First-principles data

GaN (gallium(III) nitride) (P6$_{3}$mc), wurtzite, uniaxial strain perpendicular to the (11$\bar{2}$0) plane, in-plane lattice parameters fixed; r²SCAN; volume change (at 1.2% tensile strain) 1.2 %; volume change (at 3% tensile strain) 3.0 %; volume change (at 6% tensile strain) 6.0 %; volume change (at 9% tensile strain) 9.0 %; volume change (at 12% tensile strain) 12.0 %; volume change (at 15% tensile strain) 15.0 %
Si (silicon) (Fd$\bar{3}$m), ordered alloy with Ti substituting for 1 of 16 Si atoms, Si$_{15}$Ti (F$\bar{4}$3m), uncharged cell, stretched in the [111] direction with all other strains free to relax; r²SCAN; volume change (at 15% tensile strain) 8.6 %; volume change (at 17.5% tensile strain) 10.3 %; volume change (at 18.4% tensile strain) 10.8 %; volume change (at 20% tensile strain) 11.6 %; volume change (at 22.5% tensile strain) 14.1 %
AlN (aluminum nitride) (P6$_{3}$mc), ordered alloy with Sn substituting for 1 of 8 Al atoms, wurtzite-type, uncharged Al$_{7}$SnN$_{8}$ cell in space group P3m1, [0001] tensile loading with all other stresses relaxed to zero; r²SCAN (remark: run without spin, though a magnetic state lies lower at the highest stress); volume change (at 11.9% tensile strain) 8.4 %; volume change (at 12.5% tensile strain) 9.0 %
Al (aluminum) (Fm$\bar{3}$m), compressed along the [110] axis, cell otherwise free to relax; r²SCAN (remark: past the first instability in r2SCAN); volume change (at 14% compressive strain) -5.9 %; volume change (at 16% compressive strain) -6.7 %; volume change (at 18% compressive strain) -7.4 %; volume change (at 20% compressive strain) -8.0 %; volume change (at 22% compressive strain) -8.6 %; volume change (at 24% compressive strain) -9.1 %